First-principles data

## ordered Hg0.8Zn0.2Se0.8Te0.2 (#44)
SevenNet-l3i5 (machine-learned potential) results
B_0: 43 GPa

## Mg3Zn4Te7 (#8), using the Cd3Zn4Te7 cell parameters
SevenNet-l3i5 (machine-learned potential) results
B_0: 36 GPa